At the DD-RSH-CAM level, magnesium replacing indium in rhombohedral Ga1 In1 O4 Zn1 (space group R3m) (remark: a charge may not be stable; the host's gap may be too wide; this method missed its lab check) shows a (0/1-) acceptor level above the valence band of 1.68 eV and a (0/1-) acceptor level below the conduction band of 2.79 eV.

At the transition-state theory on HSE06-D3(BJ)//r2SCAN+rVV10 level, the reaction O-H* + Ti(NMe2)4 → O-Ti(NMe2)3* + HNMe2 (Ti(NMe2)4 = tetrakis(dimethylamido)titanium) at a full inhibitor layer of bis(dimethylamino)dimethylsilane (bound by SiMe2(NMe2)2 + H* → SiC4H12N* + C2H7N; 2.1 per nm²) on amorphous SiO₂ with 4.1 OH/nm² (10 Pa gas pressure, 1.45 nm² cell) (remark: not checked against measurements; an unconfirmed saddle; one patch of a glass that a learned potential made; the slab has a lower form; with estimated vibrations) shows a log10(r_net / s⁻¹) per site at 150 °C, competing reactions neglected of -3.7, a log10(r_net / s⁻¹) per site at 250 °C, competing reactions neglected of -3.7 and a log10(r_net / s⁻¹) per site at 350 °C, competing reactions neglected of -3.7.